Within N12, VZr<sub>2</sub>HfN<sub>4</sub> in P3m1 is found to have a volume of 10.7 Å³/atom.

Mg2ZnCdTe4 in Pm (+1.2% biaxial strain in the (001) plane) was studied in r2SCAN, where its theoretical band gap equals 1.95 eV.

WZrO4 in Imm2 was studied in WC (remark: doubtful: it includes the strain energy of another functional's geometry), where its formation energy equals -2.44 eV/atom.

MgTiGa2 in P4/mmm was studied in AM05 (remark: without LO-TO splitting), where its highest zone-center phonon frequency equals 330 cm-1.

CaSr<sub>3</sub>K<sub>2</sub>Rb<sub>2</sub>P<sub>4</sub> in Fmm2 was studied in PBEsol, where its formation energy equals -0.73 eV/atom.

Zn<sub>4</sub>CaSe<sub>4</sub>Te in Imm2 (shear strain of +4.5% between the [100] and [010] directions) was studied in DD-r²SCANH+SOC, where its theoretical band gap equals 2.23 eV.

Zn<sub>2</sub>CdMgS<sub>4</sub> in Cm (+0.8% (001) biaxial strain) was studied in r2SCAN, where its lowest optical phonon at the zone centre (negative if imaginary) equals 58.32 cm⁻¹, its mean electronic relative permittivity equals 4.986 and its long-wavelength refractive index (mean over directions) equals 2.233.

NbTa<sub>5</sub>CN<sub>2</sub> in P3m1 was studied in PET-OMat-S (machine-learned potential), where its lowest optical phonon at the zone centre (negative if imaginary) equals 40.86 cm⁻¹.